With binary-encounter-Bethe (BEB) theory on Hartree-Fock orbitals with an ωB97M-V threshold, we obtain for gaseous MnCp(CO)(PF3) (name: carbonyl(cyclopentadienyl)(trifluorophosphine)manganese) (remark: not checked against measurements; a ground state's spin is unsure) an electron-impact TICS at 8 eV of 0.140 Å², an electron-impact TICS at 10 eV of 0.578 Å², an electron-impact TICS at 12 eV of 1.40 Å², an electron-impact TICS at 15 eV of 2.57 Å², an electron-impact TICS at 20 eV of 5.55 Å² and an electron-impact TICS at 30 eV of 11.7 Å².

Calculations on a top Ag atom (originally bonded to 4 Cl) carrying 1 OCH3 (the surface has 1 Cl fewer) on (100)-oriented AgCl surface (1.81 nm² surface cell) with r²SCAN+rVV10 (remark: the whole slab distorted, so it may not be the real surface) yield an atomic charge of Ag from Bader analysis of 0.58 e, a total Bader charge on the ligands of -0.57 e, an outward movement of the Ag atom of -0.28 Å, a bond length from the Ag atom to its nearest bonded surface atom of 2.54 Å and a number of remaining Ag–surface bonds of 2.

Calculations on SiHCl3* → SiCl3* + H* on Si-terminated PtSi(011) (b < a < c) with 5.1 F nm⁻² preadsorbed (surface cell area 1.58 nm²) with rev-vdW-DF2 (remark: this method missed its lab check on clean surfaces' barriers; it binds differently on the clean surface) yield a ΔETS relative to the clean surface (gas-phase reference for both) of 0.53 eV.

With r2SCAN, we obtain for an O atom (bonded to 2 In and 1 Zn; 3.66 Å from the defect) at interstitial H (charge -1; as a hydroxyl; nearest metals Zn at 2.6 Å, Ga at 2.7 Å, In at 2.7 Å, In at 2.7 Å and Zn at 3.1 Å) in amorphous oxide with a metal composition of In:Ga:Zn = 2:1:1 (remark: not checked against measurements; a learned potential made the glass; it may ionize in a larger cell; metals trap two of the electrons, and in HSE06 such forms are almost never as stable as charge +1; without the cell's charged background, about 0.2 eV higher per unit of positive charge; with the core hole its sign may differ) an O 1s binding energy shift without final-state effects, relative to the O average in the defect-free film of -0.67 eV and an initial-state O 1s core-level binding energy shift relative to the same atom in the defect-free structure of -0.10 eV.

With ωB97M-V/SMD//B3LYP-D4, we obtain for the second intermediate in Si–O bond cleavage of Si(OSiH3)(OH)2-OSiH3 (SiO2 cluster model) by H3PO4 in water (2 further explicit waters, etchant at 1 mol/L, associative path; at this point: adduct) a Wiberg bond index (WBI) for the Si-O bond to the departing group of 0.36, an IAO atomic charge at the Si centre of 1.89 e and a leaving O atom charge (IAO) of -0.84 e.

Calculations on crystalline GaAlAs2 (P-4m2) with 3.4×10²⁰ cm⁻³ of C impurities at 1.56% As-site occupancy (neutral dopants arranged periodically in an ordered alloy, fixed undoped r2SCAN cell, without spin-orbit interaction) with TASK on r²SCAN geometries (remark: the same calculation in HSE06 missed its lab check) yield a m*h,opt of 0.472 m_e and a bare plasma frequency ωp of 1.00 eV.

With HISS + one-dimensional multiphonon theory with HSE06 coupling, we obtain for interstitial H in rhombohedral LaAlO3 (R-3c) (net spin 1 μB at charge 0 and 0 μB at charge -1) (remark: one charge is never the lowest (negative U); one vibration describes it poorly; from an extrapolated curve; such values missed their lab check badly, and real capture can be far faster) an electron capture cross-section σn at 300 K via direct multiphonon emission, defect charge q = 0 before capture of 1.5e-14 cm².

With HSE06-D3(BJ), we obtain for the band of the symmetric Si-Cl stretch of Cl bonded to Si (one mode per cell) at the reacting site after the step O-SiMe3* + SiCl4 → O-SiCl3* + SiMe3Cl (earlier: SiMe3(NMe2) binds at O-H and loses NMe2 as HNMe2) on α-cristobalite SiO2(101) surface with 4.9 single silanol groups per nm² (cell area 1.6 nm²) (remark: not checked against measurements; the product may have lower forms; less sure, as it couples to atoms that were held) a per-cell infrared absorption intensity for light polarized normal to the surface of 32 km/mol.

Calculations on an extra N atom in amorphous Mo2C (in one cell, at the most stable site, with nearby atoms Mo 2.06, Mo 2.10, Mo 2.11, Mo 2.13, Mo 2.13, Mo 2.24 Å away) with r2SCAN (remark: a learned potential made the glass) yield a lowest of the three normal-mode frequencies of nitrogen in a rigid host of 491 cm^-1, a median of the three nitrogen vibration frequencies in the frozen-host approximation of 570 cm^-1 and a frequency of the highest of three localized N vibrations with the host held fixed of 615 cm^-1.

With r²SCAN on r²SCAN+rVV10 geometries, we obtain for reacted Cl2 (split into Cl (on Zn) and Cl (on O and Zn)) on hydroxyl-terminated wurtzite ZnO(0001) with bridging OH at a surface density of 5.6 nm⁻² (adsorbed at an areal density of 0.92/nm²) (remark: the slab has an unscreened polarization field; other products may be lower) a vacuum-level shift upon adsorption (vs. the adsorbate-free surface) of 1.53 eV.

With rev-vdW-DF2, we obtain for an antiparallel bilayer of MoGe2N4 sliding from AbBcBbA BaAcAaB to AbBcBbA CbBaBbC stacking (stacking sequence read from the bottom up, capital letters denote anions) (remark: not checked against measurements; this method probably binds layers somewhat too strongly) an interlayer binding energy (in AbBcBbA BaAcAaB stacking) of 23.31 meV/Å², a sliding barrier (out of AbBcBbA BaAcAaB stacking) of 40.28 meV per unit cell, a sliding barrier per area (out of AbBcBbA BaAcAaB stacking) of 5.133 meV/Å² and a sliding barrier (out of AbBcBbA CbBaBbC stacking) of 1.36 meV per unit cell.

With rev-vdW-DF2, we obtain for substitutional Rh at a top-layer Si site of the Si-terminated NbSi2(10-12) surface (Rh shifts off the site during geometry optimization) (remark: this method missed its lab check on pure metals; metastable, as the impurity lies lower away from the site) a ΔE_sub (Rh from Rh(s), Si to Si(s)) of 1.13 eV and a solute segregation energy (zero at the corresponding site 4.1 Å deep, negative where this site is more stable) of -0.24 eV.

With RPBE//rev-vdW-DF2, we obtain for the reaction TiBr4(g) + 2 SiHCl3(g) + 4 H2(g) → TiSi2(s) + 4 HBr(g) + 6 HCl(g) (remark: this method missed its lab check, putting depositions too far uphill) an electronic reaction energy ΔEr of 7.47 eV, a Gibbs reaction energy at 200 °C, all gases at 1 bar each of 5.39 eV, a Gibbs reaction energy at 300 °C, all gases at 1 bar each of 4.97 eV and a Gibbs reaction energy at 400 °C, all gases at 1 bar each of 4.56 eV.

Calculations on a N–Al defect pair (N(O)–Al(Hf)) in o-hafnium oxide (Pca2_1, No. 29) (charge -1, spin 1/2, on the O site with 3 Hf at a mean 2.10 Å, about C1 symmetry, nucleus: O with 3 Hf at 2.02 to 2.16 Å, 2.69 Å from the atom with the most spin) with r²SCAN on HSE06 geometries (remark: the electron may be partly the host's own) yield an electric quadrupole interaction constant eQV_zz/h of O-17 of 1.53 MHz and an atomic spin population (Voronoi partitioning) of 0.045 electrons.

Calculations on an O atom (bonded to 1 In and 3 Zn at 1.90 to 2.19 Å) in amorphous In-Ga-Zn oxide (In:Ga:Zn = 5:1:3) (defect-free, quenched sample 6) with LAK on r²SCAN geometries (remark: such values missed their lab check; a learned potential made the glass) yield an oxygen-17 quadrupolar coupling C_Q of 0.68 MHz.

Calculations on the reaction 1/2 N2(g) → N(surface) on initially clean Si(100)-p(2×2) with buckled dimers after adsorption of 1.7 N atoms per nm² (1.18 nm² surface cell) with RPBE//r²SCAN+rVV10 (remark: r2SCAN+rVV10 missed its lab check on metals; a rebuilt layer, which a real surface needn't reach) yield a ΔEr averaged over coverage from 0 to this value of -0.69 eV.